Computed values

Q: What does DFT-r2SCAN give for TiWO$_{5}$ (titanium tungsten oxide) (#26) (remark: doubtful)?
A: The mean electron effective mass is 0.98 electron masses.